DFT results

C₁₇H₁₀N₄O₅ (space group C2/c) / hybrid DFT (HSE06) / theoretical VBM–CBM gap 2.9 eV
rubidium potassium cadmium fluoride (Rb₂KCdF₅) (space group Immm) / DFT (r2SCAN) / theoretical VBM–CBM gap 4.8 eV